Calculated properties

| Crystal | Space group | Theory | Formation energy per N atom by the RPA [eV] |
|---|---|---|---|
| CrLi₄N₃ | Cmce | derived from the RPA on formation and cohesion (on PBEsol's orbitals) | -1.80 |
| B₂Ca₅Li₂N₆ | P2/m | derived from the RPA on formation and cohesion (on PBEsol's orbitals) | -2.47 |